scalar-relativistic r2SCAN gives a pair of neutral Sn and Hg atoms in vacuum (lowest-lying state found, taken as positive with the positive pole at Hg) a dipole moment at R = 0.4 Å of -1.05 D, a dipole moment at R = 0.45 Å of 2.86 D, a dipole moment at R = 0.5 Å of 2.53 D, a dipole moment at R = 0.6 Å of -0.30 D, a dipole moment at R = 0.7 Å of -1.33 D and a dipole moment at R = 0.8 Å of -1.75 D.
r2SCAN ΔSCF on r2SCAN+rVV10 geometries gives a Ti atom (in Cl3Ti; bonded to 3 Cl, and to 3 O of the surface) of the adsorbed product of the step O-H* + TiCl4 → O-TiCl3* + HCl on hydroxylated (0001) surface of α-Al2O3 with a bridging OH density of 15.3 nm⁻² (adsorption density 0.73 nm⁻²) (remark: not checked against measurements; the product may have lower forms; less sure for a transition metal in a compound) an initial-state component of the Ti 2p3/2 binding energy shift with respect to Ti coordinated by 4 Cl atoms in gaseous TiCl4 of -1.71 eV.
harmonic transition-state theory on rev-vdW-DF2 gives the dissociation of adsorbed AlH(N(CH3)3) into adsorbed AlH and adsorbed N(CH3)3 on Co(0001) (remark: this method missed its lab check on barriers) a lg(k_fwd/s⁻¹) at 200 °C of 4.9, a lg(k_fwd/s⁻¹) at 300 °C of 6.4, a lg(k_fwd/s⁻¹) at 400 °C of 7.5 and a log10 of the reverse rate coefficient in s⁻¹ per surface site at 300 °C, for unit coverages of the reacting species of 8.7.
RPBE//rev-vdW-DF2 predicts that cyclo[CCCH2CH2CH(O)CH](ads) → CCH2CH2CH(O)CHC(ads) on W(110) has an E_a from the adsorbed reactant of 0.89 eV.
r2SCAN+rVV10 gives one Ti atom on free-standing monolayer 1T-ZrS2 with two S vacancies, one in each face and as close as they can be (at its deepest site) an atom-to-midplane distance of the sheet of 2.33 angstrom, a Bader charge of Ti of 1.27 e, an atomic moment of titanium by Hirshfeld analysis of 0.18 Bohr magnetons, a M_tot of 2 Bohr magnetons, a minimum Ti–S distance of 2.31 angstrom and a minimum Ti–Zr distance of 2.95 angstrom.
r2SCAN+rVV10 gives O3/θ-TaN(0001), bare Ta termination (coverage 1.12 per nm², reacted: split into 3 × O (on Ta), 2 O-O bonds opened) (remark: the surface is metastable, as it has a lower form) an E_ads,nl (nonlocal dispersion part of the adsorption energy) of -0.30 eV.
PBEsol predicts that the band of the bend of OH bonded to two Hf (the highest in wavenumber of 3 such; 2 modes per cell) at the reacting site before the step O-H* + SiMe3(NMe2) → O-SiMe3* + HNMe2 on hydroxylated monoclinic HfO2(001), with 7.6 bridging OH per nm² (1.1 nm² cell) (remark: not checked against measurements) has an out-of-plane IR intensity per cell of 1.0 km/mol.
r2SCAN predicts that Cu diffusion by exchange with a vacancy in TiC (#225) (on the C sublattice, in a pair with one C vacancy) (remark: not checked against measurements; activation energies built on it missed their lab check) has an activation energy for migration in three dimensions of 2.72 eV and a highest saddle-point energy for solute jumps, relative to the most stable solute–vacancy pair of 1.03 eV.
r2SCAN + T-matrix and Boltzmann transport predicts that Li on C's site in 3C-SiC (F-43m) (charge +3, Li relaxed off the site, like an interstitial beside a vacancy, no free-carrier scattering, 1e20 defects/cm³) (remark: this method missed its lab check on dopants that give free carriers; the defect's scattering is probably a little low) has an average rate of phonon scattering by defects at 2 THz of 0.43 ns⁻¹, an average rate of phonon scattering by defects at 3 THz of 3.1 ns⁻¹, an average rate of phonon scattering by defects at 4 THz of 19 ns⁻¹, an average rate of phonon scattering by defects at 6 THz of 340 ns⁻¹, an average rate of phonon scattering by defects at 8 THz of 140 ns⁻¹ and an average rate of phonon scattering by defects at 12 THz of 120 ns⁻¹.
HSE06 predicts that interstitial H in amorphous In-Ga-Zn-O with an In:Ga:Zn atomic ratio of 1:3:6 (154-atom model no. 4, E_F = E_CBM, chemical potential from ½H2) (remark: a learned potential made the glass; the activation energy is too high, to judge by measurements) has an E_f + E_m (lowest formation energy, long-range migration barrier), q = +1 of 0.41 eV.
r2SCAN predicts that F_O in amorphous In-Ga oxide (In:Ga = 1:1) (charge -1, as a fluoride ion, with two electrons trapped near it, with F bonded to Ga at 1.98 Å, In at 2.27 Å) (remark: a learned potential made the glass) has a highest harmonic LVM wavenumber of the defect in a rigid host of 378 cm⁻¹ and a net atomic charge of that F from Bader analysis of -0.82 e.
RPBE//rev-vdW-DF2 predicts that adsorbed SiHI3 on the Ru/Si-terminated (110) surface of CsCl-type RuSi (remark: the same calculation in rev-vdW-DF2 missed its lab check) has a ΔE_ads (negative for stable adsorption) of 0.25 eV and a ΔE_f (vs. HI(g), SiH4(g), H2(g)) of -1.56 eV.
r2SCAN+rVV10 predicts that single Rh atom on free-standing monolayer 1H-MoS2 with one S of the top layer substituted by O (adsorption from the upper side, 81 sheet atoms per supercell) has an energy of the highest occupied state referenced to the atom-side vacuum level of -5.23 eV and an absolute LUMO level on the vacuum scale, atom side of -4.57 eV.
HISS predicts that Cr replacing Si in alpha-quartz SiO2 (total magnetic moment 3 μB for q = -1 and 4 μB for q = -2, metastable configuration at q = -2) (remark: this method missed its lab check) has an ε(-/2-) − E_v of 7.85 eV and an E_c − ε(-/2-) of 1.12 eV.
scalar-relativistic r2SCAN predicts that a pair of neutral Ar and In atoms in vacuum (minimum-energy electronic state among those found) has an excitation energy from the lowest to the next electron configuration found at 0.35 Å of 0.42 eV, an excitation energy from the lowest to the next electron configuration found at 0.45 Å of 0.29 eV, an excitation energy from the lowest to the next electron configuration found at 0.5 Å of 0.78 eV, an excitation energy from the lowest to the next electron configuration found at 0.6 Å of 0.48 eV, an excitation energy from the lowest to the next electron configuration found at 2.8 Å of 0.78 eV and an excitation energy from the lowest to the next electron configuration found at 3 Å of 0.55 eV.
ωB97M-V//ωB97X-D3(BJ) predicts that the gas-phase dissociative electron attachment e⁻ + GaCpMe → GaMe + Cp⁻ (remark: not checked against measurements) has a thermodynamic threshold (T = 0 K) of -0.61 eV.
DD-r2SCAN predicts that a Pt interstitial in β-Si3N4 (#176) (spin magnetic moments of 1 and 0 μB in charge states +1 and 0, respectively) (remark: the carrier changes its orbital on the way; one vibration describes it poorly; such barriers missed their lab check, and real ones can be far lower) has a Marcus hole-capture barrier, q = 0 of 0.29 eV.
r2SCAN predicts that a Zn atom (neighbours O at 1.86, 1.90 and 2.11 Å; nearest metal Ga at 2.75 Å; 2.11 Å from the defect) at an O vacancy (charge +1; the missing O was bonded to 2 Ga and 1 Zn; nearest metals Ga at 1.8 Å, Ga at 1.8 Å, Zn at 2.1 Å, Zn at 2.9 Å and Zn at 3.6 Å) in low-density non-crystalline InGaZnO4 (mass density 5.24 g/cm³) (remark: not checked against measurements; a learned potential made the glass; the structure isn't a minimum in HSE06; the isotropic part lacks core polarization; this form is never the stable one in HSE06) has a zinc-67 isotropic hyperfine constant of 15.5 MHz, a principal ⁶⁷Zn hyperfine coupling constant of smallest magnitude of 5.7 MHz, a principal ⁶⁷Zn HFCC (middle in magnitude) of 10.6 MHz and a principal ⁶⁷Zn hyperfine coupling constant of largest magnitude of 30.1 MHz.
HSE06 gives a W interstitial in ZrO2 (#137) (remark: this charge state isn't settled) a d_NN(W–O) at q = +6 of 1.84 angstrom, a d_NN(W–O) at q = +5 of 1.94 angstrom, a d_NN(W–O) at q = +4 of 2.09 angstrom and a d_NN(W–O) at q = +2 of 2.11 angstrom.
PBEsol gives a random distribution of silicon vacancies in YSi (#63) (c = 6.2/100 per lattice site, or 12% relative to Si sites only) a typical d_NN(Si–Si) of 2.48 angstrom, a typical nearest-neighbor distance from Si to Y of 2.91 angstrom and a typical d_NN(Y–Y) of 3.51 angstrom.
r2SCAN gives Mn at the Ir/SiO2 coincidence phase boundary, (111) plane of Ir against the O-terminated (0001) plane of α-quartz SiO2 (substitutional at the most loosely packed Ir site, 0.83 nm² per solute, 13:4 supercell matching, rotation 13.9°, in-plane strain in SiO2 of -0.4% and -0.4%) (remark: not checked against measurements; an idealized interface, with no sites tried inside the SiO2; the partner has distorted; a lower, rearranged form isn't counted) an impurity segregation energy with respect to the substitutional position in bulk Ir (negative = attractive) of -0.75 eV.
r2SCAN+rVV10 predicts that Co replacing W in 2H-WS2 (#194) (remark: this charge state isn't settled) has a d_NN(Co–S) at q = +1 of 2.25 angstrom, a Co displacement from the ideal lattice site, charge state +1 of 0.24 angstrom, a d_NN(Co–S) at q = 0 of 2.25 angstrom, a Co displacement from the ideal lattice site, charge state 0 of 0.23 angstrom, a d_NN(Co–S) at q = -1 of 2.18 angstrom and a Co displacement from the ideal lattice site, charge state -1 of 0.56 angstrom.
LAK on r2SCAN geometries predicts that a Ga atom (bonded to 4 O; 3.96 Å from the defect) at an O vacancy (charge 0; the missing O was bonded to 2 Ga and 1 Zn; nearest metals Ga at 1.5 Å, Ga at 1.8 Å, Zn at 2.7 Å, Ga at 3.4 Å and Zn at 3.5 Å) in amorphous oxide with a metal composition of In:Ga:Zn = 1:3:2 (remark: such values missed their lab check; a learned potential made the glass) has a gallium-71 quadrupolar coupling C_Q of -24.0 MHz.
r2SCAN + T-matrix and Boltzmann transport predicts that Zr replacing Al in zincblende AlP (#216) (+1 charge state, 1 × 10²⁰ defects per cm³, excluding phonon scattering by free carriers) (remark: this method missed its lab check on dopants that give free carriers; the defect's scattering is probably a little low) has a LTC at 300 K with a 20 nm boundary MFP of 10.6 W m⁻¹ K⁻¹, a LTC at 300 K with a 100 nm boundary MFP of 20.0 W m⁻¹ K⁻¹ and a LTC at 300 K with a 1000 nm boundary MFP of 30.5 W m⁻¹ K⁻¹.
r2SCAN+rVV10//rev-vdW-DF2 predicts that the elementary step cyclo[CCH2CH2CH(O)CHCH2CH2CH]* → cyclo[CCH(O)CH2CH2CCHCH2CH2]* + H* on the Rh(111) surface (remark: not checked against measurements; the slab's lower magnetic state isn't used) has a ΔE of reaction with adsorbates at infinite separation of -0.46 eV.
a collision-limit estimate on ωB97M-V//PBE0-D3(BJ) gives the gas-phase reaction NbCl4(SMe) → NbCl4 + SMe (remark: not checked against measurements) a log10 of an upper bound on the high-pressure rate constant in s⁻¹ at 200 °C of -1.3, a log10 of an upper bound on the high-pressure rate constant in s⁻¹ at 300 °C of 2.2 and a log10 of an upper bound on the high-pressure rate constant in s⁻¹ at 400 °C of 4.6.
PBE0-D3(BJ) gives the gas-phase reaction TeI2 → TeI + I a reactant Te-I distance to the leaving group of 2.681 angstrom, a total WMBO to the leaving ligand of 0.99, a compliance-based force constant of the bond that breaks of 165 N/m, a net Bader charge on the leaving group in the reactant of -0.18 e and a ΔE_elec for dissociation into unrelaxed fragments of 209 kJ mol⁻¹.
r2SCAN gives a free-standing (110) nanofilm (thickness 0.68 nm) of MoSi2 (#139) (3 layers of atoms, upper face decorated with ordered chlorine adatoms at an areal density of 5.6 nm⁻²) a Fermi-level DOS normalized per conductor atom of 0.699 states/(eV atom).
PBEsol on HSE06 geometries gives a C interstitial adjacent to a C interstitial in diamond (C) (charge -1, spin 1/2, about C1 symmetry, nucleus: C with 4 C at 1.55 to 1.56 Å, 4.39 Å from the atom with the most spin) a ¹³C Fermi contact term a of 31.4 MHz, a dipolar ¹³C hyperfine coupling constant T (A∥ = a_iso + 2T) of 1.41 MHz and a net unpaired spin inside the atomic Voronoi polyhedron of 0.015 electrons.
optB88-vdW//r2SCAN+rVV10 gives the reaction O-H* + Hf(NMe2)4 → O-Hf(NMe2)3* + HNMe2 (Hf(NMe2)4 = tetrakis(dimethylamido)hafnium) at a full inhibitor layer of ethanol (bound by EtOH + OH* → C2H5O* + H2O; 3.4 per nm²), less one molecule per cell, on amorphous MoO3 with an OH density of 4.1 nm⁻², as a model of native Mo oxide (1.46 nm² surface unit cell) (remark: not checked against measurements; a structure isn't fully relaxed; from a constrained structure, not a true saddle; may be too low, as electrons probably enter the slab's coarsely sampled conduction band; one patch of a glass that a learned potential made; the true top may be higher) a ΔE‡ relative to the separated reactants of -2.22 eV and an activation barrier from the adsorbed state of 0.10 eV.
rev-vdW-DF2 predicts that MoOCl4 (#2) (remark: not checked against measurements; has imaginary modes) has an enthalpy of formation (from solid Mo and O₂ gas and Cl₂ gas) of -1.23 eV atom⁻¹.
B2GP-PLYP-D3(BJ)//ωB97X-D3(BJ) gives dissociative ionization of gas-phase ScF3 by electron impact to give ScF2⁺ + F + 2e⁻ (remark: not checked against measurements) a thermodynamic threshold (T = 0 K) of 13.84 eV.